Calculated properties

## Ca₂AgIn (#225)
DFT-r2SCAN results
ΔE_f: -0.4 eV/atom

## BaCaMgP2 (Cmc21)
DFT-r2SCAN results
r2SCAN-BTE κ_l ∥ a at 300 K: 3.61 W/mK
b-axis κ_l at T = 300 K obtained by solving the BTE with the r²SCAN functional: 2.04 W/mK
lattice thermal conductivity along [001] at 300 K obtained by solving the BTE with r2SCAN force constants: 2.59 W/mK
κ-weighted median phonon MFP (r2SCAN, BTE, 300 K): 33.7 nm
isotropic average of the lattice thermal conductivity tensor at 300 K without isotopic disorder (phonon Boltzmann equation, r2SCAN meta-GGA): 2.78 W/mK
Γ_4ph/Γ_total of heat-carrying phonons at 300 K (r2SCAN, BTE): 5.7 %